First-principles data

According to r²SCAN, Al4NP3 (#8) has a directional harmonic mean hole mass ⟨1/m_h*⟩⁻¹ of 0.388 m0 and a highest Γ-point phonon frequency of the simulation cell of 637.9 cm⁻¹.
At the rVV10 level, PbSbO2F (#11) (remark: doubtful) shows a directional harmonic mean hole mass ⟨1/m_h*⟩⁻¹ of 1.564 m0.
At the TASK level, LiKO (#160) (remark: doubtful) shows a directional harmonic mean hole mass ⟨1/m_h*⟩⁻¹ of 2.842 m0.
According to mTASK, ScInN2 (#166) has a directional harmonic mean hole mass ⟨1/m_h*⟩⁻¹ of 0.408 m0.
At the rSCAN level, LiMgInO3 (#44) (remark: doubtful) shows a directional harmonic mean hole mass ⟨1/m_h*⟩⁻¹ of 1.169 m0.
At the GGA-PBEsol level, CsRb2Au3Br6 (#12) (remark: doubtful) shows a directional harmonic mean hole mass ⟨1/m_h*⟩⁻¹ of 1.562 m0.
According to r2SCAN+D3(BJ)-ATM, BiSbO4 (P1) (remark: doubtful) has a directional harmonic mean hole mass ⟨1/m_h*⟩⁻¹ of 3.776 m0.
According to r²SCAN, Ca4PbTe5 (I4/mmm) has a directional harmonic mean hole mass ⟨1/m_h*⟩⁻¹ of 0.184 m0.
At the r2SCAN+D3(BJ)-ATM level, CaSiTeO6 (#188) shows a directional harmonic mean hole mass ⟨1/m_h*⟩⁻¹ of 2.613 m0.
At the GGA-PBEsol level, BaAu2TiTe4 (#23) shows a directional harmonic mean hole mass ⟨1/m_h*⟩⁻¹ of 0.268 m0.
At the LDA level, InGaAs2O8 (#5) (remark: doubtful) shows a directional harmonic mean hole mass ⟨1/m_h*⟩⁻¹ of 4.010 m0.
According to AK13, Rb2K3AgO2Te (#25) (remark: doubtful) has a directional harmonic mean hole mass ⟨1/m_h*⟩⁻¹ of 2.969 m0.